compound	case	method	remark	result
surface step H2O* + I* → HI* + OH* on the Al/Cu-terminated (001) surface of η2-CuAl, indexed with b < c < a	-	optB88-vdW//rev-vdW-DF2	not checked against measurements	ΔEr (each adsorbed species calculated separately) 0.78 eV
the reaction CH3CH2I* → C2H5* + I* on Ir(111) precovered with 11.6 F per nm²	1.03 nm² cell	RPBE//rev-vdW-DF2	not checked against measurements	ΔEr (each adsorbed species calculated separately) -0.60 eV
reaction RhO(MeCp)* → RhO* + (MeCp)* on Rh(100)	-	rev-vdW-DF2	this method puts whole depositions too far uphill; a bond is so stretched that an adsorbate may be little more than its pieces	ΔEr (each adsorbed species calculated separately) -0.25 eV
(0001)-oriented beta-Si3N4 with surface concentrations of 6.0 NH2/nm2 and 6.0 NH/nm2	reaction N-H* + N-Zr(C5H5)(NMe2)2* → (N)2Zr(C5H5)(NMe2)* + HNMe2 (later ligand exchange; following N-H* + ZrCp(NMe2)3 → N-Zr(C5H5)(NMe2)2* + HNMe2; the grafted Zr is bonded to one NH of the surface), 1.50 nm² surface cell	HSE06-D3(BJ)//r2SCAN+rVV10	not checked against measurements; may be largely strain	reaction energy ΔE with the products at infinite separation 0.35 eV; energy change to the adsorbed products, before desorption -0.12 eV; energy required to desorb the gaseous product 0.47 eV
elementary step SiIOCH(CH3)2* → CH3CH(CH3)O* + SiI* on Ti5Si3(0001) with mixed Si/Ti termination	-	RPBE//rev-vdW-DF2	not checked against measurements; the program warned about an electronic state	ΔEr (each adsorbed species calculated separately) -0.45 eV
reaction Al(acac)I2* → Al(acac)I* + I* on Al-terminated NiAl(100)	acac: acetylacetonate	RPBE//rev-vdW-DF2	this method puts whole depositions too far uphill	ΔEr (each adsorbed species calculated separately) -0.37 eV
WO3 glass	reaction W-O + H2O → W-OH + H-O of one molecule with one W-O bond, minimum from a search over such bonds	rev-vdW-DF2 on r2SCAN+rVV10 geometries	the same calculation in r2SCAN+rVV10 missed its lab check on reaction energies; a learned potential made the glass; its cells are open ones, with large voids; the search is unsure in glasses with a metal	net reaction energy E_rxn (reference: molecule in vacuum and empty glass matrix, negative values favorable) -1.23 eV
hydrogen-passivated Si0.5Ge0.5(100)-2×1 surface with a single H bonded to every dimer atom	etch step (*Ge)2(*SiH)Ge• + XeF2(g) → (*Ge)2(*SiH)GeF + XeF(g) (the dangling bond taking F from XeF2), 1.22 nm² supercell	HSE06-D3(BJ)//r2SCAN+rVV10	not checked against measurements; one random arrangement of the alloy; other bonds change too	ΔE (separated reactants → adsorbed products) -5.50 eV
reaction Al(iPr-amd)(CH3)* → Al(CH3)* + iPr-amd* on Al/Cu-terminated θ-CuAl2(101)	iPr-amd: N,N'-diisopropylacetamidinate	r2SCAN+rVV10//rev-vdW-DF2	this method puts whole depositions too far uphill	ΔEr (each adsorbed species calculated separately) 0.43 eV
SiOₓ (amorphous, x = 1.5, cell formula Si44O66)	reaction Si-O + HCl → Si-Cl + H-O of one molecule with one Si-O bond, attack on Si bonded to 4 O, cleaving one 1.63 Å bond to O that bridges 2 Si at 153°, site chosen for low product energy	PBE0-D3(BJ) on r2SCAN+rVV10 geometries	the same calculation in r2SCAN+rVV10 missed its lab check on reaction energies; the glass is a bond-switching model	net reaction energy E_rxn (reference: molecule in vacuum and empty glass matrix, negative values favorable) -0.21 eV
the reaction CH3CH2I* → C2H5* + I* on Mo(110) precovered with 2.3 (EtCp) per nm²	1.75 nm² cell	r2SCAN+rVV10//rev-vdW-DF2	not checked against measurements	ΔEr (each adsorbed species calculated separately) -2.15 eV
reaction Hf(MeCp)2* → Hf(cyclo[C(CH2)CHCHCHCH])(MeCp)* + H* on Si-terminated HfSi(210) (axes b < c < a)	-	RPBE//rev-vdW-DF2	this method puts whole depositions too far uphill; an adsorbate's ring lies on the surface, and has nearly left its metal	ΔEr (each adsorbed species calculated separately) -0.09 eV